Calculated properties

| compound | space group | system | theory | remark | result | lab value |
|---|---|---|---|---|---|---|
| Ge2 Mo1 Si2 W1 | P1 | - | AM05 | - | mean atomic volume 14.0 Å3/atom | - |
| As6 Nb5 Ta1 | P$\bar{6}$m2 | neutral niobium vacancy defect (site 2 of 3), simulation box of 36 atoms | DFT-r2SCAN | - | mean outward relaxation of the nearest neighbours around the defect -0.019 Å; maximum displacement of a host atom from its unrelaxed position 0.052 Å | - |
| NiAl | P213 | (001) surface, 6.9 Å film | PW91 | - | theoretical VBM–CBM gap 0.00 eV | bulk NiAl (CsCl structure, Pm-3m): band gap 0 eV (metallic, no gap) |
| In2PBr | Pmn21 | sheet, 2 layers | PBE+D3(BJ) | - | mean nearest-neighbour distance 2.663 Å; vertical distance between the top and bottom atoms 20.80 Å; average layer spacing d$_{avg}$ 11.30 Å | - |
| H1 In1 O2(100) | Pmn2$_{1}$ | 4.9 Å thick film | AM05 | - | E$_{vac}$ − E$_{VBM}$ 5.93 eV | - |
| Ba1 Fe2 O1 S2(100) | Pmmn | 3.8 Å thick film | SevenNet-0 (machine-learned potential) | - | surface energy σ 0.42 J m⁻² | - |
| Hf1 Se4 Zr1 | P$\bar{3}$m1 | - | DFT-r2SCAN | - | theoretical largest spacing between adjacent energy levels near the Fermi level 0.402 eV; theoretical ε(lowest unoccupied) − ε(highest occupied) 0.402 eV | - |
| TiSnS2Se2 | P3m1 | Cl substituting for S (next to 3 Sn), 1 in 8 | PBE0 | doubtful | net spin magnetic moment per cell 0.499 Bohr magnetons; highest spin magnetic moment among all atomic sites 0.041 Bohr magnetons | - |
| Cu | Fm$\bar{3}$m | neutral vacancy, 27-site supercell, all Δμ = 0 relative to the elemental phases | GFN1-xTB (tight binding) | - | E$_{f}$ 0.19 eV | Cu (Fm-3m): vacancy formation energy 1.28 eV (best value from quenching and positron annihilation) |
| Bi1 La1 O6 Sc2 | R3 | - | DFT-PBEsol | - | mean clamped-ion dielectric constant 5.592 | - |
| As7 Nb8 P1 | P1 | - | DFT-PBEsol | doubtful: it includes the strain energy of another functional's geometry | enthalpy of mixing ΔH$_{mix}$ from the I41md end members NbP and NbAs 3.342 meV/atom | - |
| Mg2CdHg2S2Te3 | Cm | (010) surface, 6.5 Å film | DFT (LDA) | - | surface energy σ 0.39 J m⁻² | - |